Computed values

Ni2Pd4Pt3 [C2/m] / HSE / theoretical bandgap energy 0.0 eV
MnCo3Si4 [R3] / HSE / theoretical bandgap energy 0.0 eV
sodalite-type Li4Be3(PO4)3Cl / HSE / theoretical bandgap energy 8.2 eV
Sr2YFe3O8 [P4/mmm] / HSE / theoretical bandgap energy 2.5 eV
AgCuPdO4 [Imma] / HSE / theoretical bandgap energy 0.0 eV
CuScSe2 [P3m1] / r²SCAN / theoretical bandgap energy 0.9 eV
K3In3OsO8 [R-3m] / HSE / theoretical bandgap energy 1.7 eV
Cs3SmF6 [C2/m] / HSE (remark: 4f levels left out) / theoretical bandgap energy 8.0 eV